{"compound": "Ge vacancy near the interface in a HfO2/SiO2/Si0.75Ge0.25(001) stack, Si0.75Ge0.25 strained to Si", "system": "depth 1.7 Å in Si0.75Ge0.25 from interface 4, the lower (001) Si0.75Ge0.25 face in contact with SiO2, bonded to 4 Si", "method": "TASK", "remark": "one site in one model; one charge is only metastable; includes a wider rearrangement of the stack; the defect moves or rebonds away from this site; the same calculation in HSE06 missed its lab check", "transition level above valence band of Si0.75Ge0.25 (0/-1) [eV]": 1.24}
{"compound": "a Si vacancy near the interface of SiO2 on Si0.75Ge0.25(110) strained to Si", "system": "2.9 Å into the Si0.75Ge0.25 from interface 1", "method": "TASK", "remark": "one site in one model; a metastable level in HSE06; includes a wider rearrangement of the stack; the carrier is trapped on other atoms nearby; its rebonding leaves an atom further out short of a bond; the same calculation in HSE06 missed its lab check", "transition level above valence band of Si0.75Ge0.25 (0/-1) [eV]": 0.66}